DFT results

Calculations on one NH3 molecule in hydrogenated amorphous silicon-carbon alloy (a-SiC:H) with 42 at.% H (model composition Si40C44H60) (bottleneck of one cell, centre to nearest atom in the undisturbed glass: 1.63 Å, closest contact: H–H 1.65 Å, transition state) with r2SCAN+rVV10 (remark: the glass is a bond-switching model; a lower path may be missing) yield a largest harmonic wavenumber of the guest species with the host immobilized of 3620 cm⁻¹, a 2nd highest guest harmonic frequency in the frozen-host approximation of 3570 cm⁻¹, a 3rd highest harmonic frequency of the guest (host atoms fixed) of 3450 cm⁻¹, a 4th highest harmonic frequency of the guest (host atoms fixed) of 1630 cm⁻¹, a 5th highest harmonic frequency of the guest (host atoms fixed) of 1610 cm⁻¹ and a 6th highest harmonic frequency of the guest (host atoms fixed) of 1020 cm⁻¹. With PBEsol (partly with r2SCAN force constants) + T-matrix and Boltzmann transport, we obtain for Ni on Mg's site in MgO [Fm-3m] (neutral, 2 unpaired electrons, 1e20 defects/cm³) (remark: the same calculation in r2SCAN missed its lab check; leaves out scattering by the defect's spin or reorientation) a phonon thermal conductivity at 200 K of 68.3 W m-1 K-1, a phonon thermal conductivity at 400 K of 34.1 W m-1 K-1 and a phonon thermal conductivity at 600 K of 21.9 W m-1 K-1. Calculations on the nonpolar orthorhombic Pbcn polymorph of Hf0.5Zr0.5O2 at an Si cation fraction of 3.12% (stress-free, Zr16Hf15SiO64 SQS supercell, one configuration) with r2SCAN meta-GGA (remark: not checked against measurements) yield a pseudocubic short-axis length of 4.929 angstrom, a bpc (apc ≤ bpc ≤ cpc) of 5.198 angstrom and a longest edge of the pseudocubic cell of 5.695 angstrom. Calculations on Zn solute at the fcc Cu Σ5 (001) twist boundary (sitting substitutionally on Cu positions, solute excess counted as 3.13 solute atoms per nm²) with LAK + Landauer transport (remark: the same calculation in r2SCAN missed its lab check on pure metals' clean boundaries; may not be converged) yield a RA_doped − RA_clean of 0.009 fΩ m², a resistance-area product of 0.165 fΩ m², a mean reflection coefficient for electrons of 15.4 % and a G/A (Landauer) of 0.9340 ×10¹⁵ S/m².